{"formula": "a-SiO2 surface, OH coverage 4.1 nm⁻²", "case": "reaction O-H* + Sn(NMe2)4 → O-Sn(NMe2)3* + HNMe2 (first ligand exchange), surface supercell of 1.45 nm²", "xc": "r2SCAN+rVV10", "remark": "one patch of a glass that a learned potential made", "Sn–O distance for the bond formed in the reaction, in the product [Å]": 2.02}